TM predicts that AlAg₂Y₃(101̄0) in P3̄m1 (film thickness 8.7 Å) (remark: doubtful: it includes the strain energy of another functional's geometry) has a surface energy γ of 1.36 J m⁻².
DFT (PBEsol) predicts that Cu₅Pt₄Ge(100) in P1̄ (film thickness 8.5 Å) has a surface energy γ of 1.90 J m⁻².